Task: estimate the PBEsol ΔSCF on r2SCAN+rVV10 geometries result for zinc-blende ZnS(110), with one H2S for each top Zn, a third of them split into SH and H (remark: its lab check passed, but had no case like this; the surface is metastable, as it has a lower form).
Answer: S 2p3/2 core-level binding energy of an interior atom about 6 Å below the surface (relative to vacuum, calibrated against one experimental peak) 166.47 eV

Q: What does r2SCAN ΔSCF on r2SCAN+rVV10 geometries give for an S atom (bonded to 2 H, and to Al of the surface; donating an H bond to O) of intact adsorbed H2S on bare α-Al2O3 (0001) substrate (0.73 nm⁻² coverage) (remark: its lab check passed, but had no case like this; at best metastable, as a reacted form is lower)?
A: The binding energy Eb of the sulfur 2p3/2 level with respect to the vacuum level of the surface without adsorbates (calibrated to one measured line) is 170.00 eV.